rev-vdW-DF2 run on CuAlSeS (Cc) (remark: doubtful: it includes the strain energy of another functional's geometry) finished: enthalpy of mixing ΔH_mix from the I-42d end members CuAlSe₂ and CuAlS₂ = 5.143 meV per atom